When SrMgAgGa2 (Imm2) is calculated with DFT (r2SCAN), the 4d orbital population per Ag atom (occupied states) is 9.8, the occupied Ag 4d band center relative to the Fermi level is -5.24 eV, the 4s orbital population per Ga atom (occupied states) is 1.4, the occupied Ga 4s band center relative to the Fermi level is -6.17 eV, the 4p orbital population per Ga atom (occupied states) is 2.8 and the occupied Ga 4p band center relative to the Fermi level is -2.27 eV.
We ran DFT (r2SCAN) on Ba3Pt2In3 (Cmcm) and found that its 5p orbital population per In atom (occupied states) is 2.4 and its occupied In 5p band center relative to the Fermi level is -2.05 eV.
We ran DFT (r2SCAN) on P₂Te₃O₁₁ (P2₁/c) and found that its 3p orbital population per P atom (occupied states) is 1.1, its DOS-weighted average of E − E_VBM over occupied P 3p states is -5.38 eV, its 5s orbital population per Te atom (occupied states) is 1.5, its DOS-weighted average of E − E_VBM over occupied Te 5s states is -8.15 eV, its 5p orbital population per Te atom (occupied states) is 1.8 and its DOS-weighted average of E − E_VBM over occupied Te 5p states is -5.04 eV.
When ScTiPt₂ (Pmma) is calculated with DFT (r2SCAN), the 3d orbital population per Sc atom (occupied states) is 1.8, the occupied Sc 3d band center relative to the Fermi level is -2.62 eV, the 3d orbital population per Ti atom (occupied states) is 2.8, the occupied Ti 3d band center relative to the Fermi level is -2.45 eV, the 5d orbital population per Pt atom (occupied states) is 8.9 and the occupied Pt 5d band center relative to the Fermi level is -4.03 eV.
When Sc₃Te (Cmcm) is calculated with DFT (r2SCAN), the 3d orbital population per Sc atom (occupied states) is 2.0, the occupied Sc 3d band center relative to the Fermi level is -1.17 eV, the 5s orbital population per Te atom (occupied states) is 1.7, the occupied Te 5s band center relative to the Fermi level is -12.81 eV, the 5p orbital population per Te atom (occupied states) is 4.5 and the occupied Te 5p band center relative to the Fermi level is -4.68 eV.
We ran DFT (r2SCAN) on Cu₆Zn₅ (Immm) and found that its 3d orbital population per Cu atom (occupied states) is 9.8, its occupied Cu 3d band center relative to the Fermi level is -3.19 eV, its 3d orbital population per Zn atom (occupied states) is 10 and its occupied Zn 3d band center relative to the Fermi level is -7.75 eV.
We ran DFT (r2SCAN) on AcMg₂In₂ (I4/mmm) and found that its 5p orbital population per In atom (occupied states) is 2.9 and its occupied In 5p band center relative to the Fermi level is -1.97 eV.
When La₂Rh₃ (Cmce) is calculated with DFT (r2SCAN), the 5d orbital population per La atom (occupied states) is 2.1, the occupied La 5d band center relative to the Fermi level is -2.36 eV, the 4f orbital population per La atom (occupied states) is 0.2, the occupied La 4f band center relative to the Fermi level is -1.77 eV, the 4d orbital population per Rh atom (occupied states) is 8.3 and the occupied Rh 4d band center relative to the Fermi level is -2.24 eV.
We ran DFT (r2SCAN) on Ca₄Ag₂Au₅ (P2/m) and found that its 4d orbital population per Ag atom (occupied states) is 9.9, its occupied Ag 4d band center relative to the Fermi level is -5.18 eV, its 5d orbital population per Au atom (occupied states) is 9.8 and its occupied Au 5d band center relative to the Fermi level is -4.64 eV.
When Pb₂Pa₂Se₇ (Imm2) is calculated with r2SCAN+rVV10, the 4p orbital population per Se atom (occupied states) is 4.3 and the DOS-weighted average of E − E_VBM over occupied Se 4p states is -2.66 eV.
We ran r2SCAN+U+rVV10 on RbCuCl₃ (Pbcn) and found that its 4p orbital population per Rb atom (occupied states) is 6.0, its DOS-weighted average of E − E_VBM over occupied Rb 4p states is -8.89 eV, its 3d orbital population per Cu atom (occupied states) is 9.3, its DOS-weighted average of E − E_VBM over occupied Cu 3d states is -3.34 eV, its 3p orbital population per Cl atom (occupied states) is 5.6 and its DOS-weighted average of E − E_VBM over occupied Cl 3p states is -1.80 eV.
We ran DFT (r2SCAN) on La₄Au₂O (Cmce) and found that its 2p orbital population per O atom (occupied states) is 4.7 and its occupied O 2p band center relative to the Fermi level is -5.15 eV.